Formula  System  Method  Remark  Thermochemical threshold energy at 0 K [eV]
I⁺ fragment ion production via e⁻ + InBr2I → InBr2 + I⁺ + 2e⁻ in the gas phase  -  ωB97M-V//ωB97X-D3(BJ)  not checked against measurements  12.85
the gas-phase dissociative electron attachment e⁻ + CNMe → NMe + C⁻  parent molecule: methyl isocyanide  r2SCAN-D4//ωB97X-D3(BJ)  not checked against measurements  6.97
gas-phase dissociative ionization e⁻ + BCl3(NMe3) → BCl3⁺ + NMe3 + 2 e⁻  -  ωB97M-V//ωB97X-D3(BJ)  not checked against measurements  12.75
dissociative electron capture by gaseous RhCl(CO)3 to give Rh(CO)3 + Cl⁻  -  B2GP-PLYP-D3(BJ)//ωB97X-D3(BJ)  not checked against measurements  0.08
gas-phase dissociative ionization e⁻ + Ge(OMe)4 → Ge(OMe)3⁺ + OCH3 + 2 e⁻  -  ωB97M-V//ωB97X-D3(BJ)  not checked against measurements  10.89
the gas-phase dissociative ionization e⁻ + AlCl2(NH3) → AlCl2 + NH3⁺ + 2 e⁻  -  CCSD(T)//ωB97X-D3(BJ)  not checked against measurements  11.32
the gas-phase ion-pair formation e⁻ + SnMeF3 → SnF3⁻ + CH3⁺ + e⁻  -  r2SCAN-D4//ωB97X-D3(BJ)  not checked against measurements  8.93
gas-phase dissociative ionization e⁻ + BH(NMe2)2 → BH(NMe2)⁺ + NMe2 + 2 e⁻  -  ωB97M-V//ωB97X-D3(BJ)  not checked against measurements  11.10